Computed values

r2SCAN meta-GGA predicts that Fe₂Ni [Immm, no. 71] has an average net Bader charge per Fe atom of 0.20 e and an average net Bader charge per Ni atom of -0.39 e. r2SCAN meta-GGA gives ordered Ca₃Mg₀.₅Zn₀.₅ [I4/mmm, no. 139] an average net Bader charge per Ca atom of 0.67 e, an average net Bader charge per Mg atom of -1.96 e and an average net Bader charge per Zn atom of -2.05 e.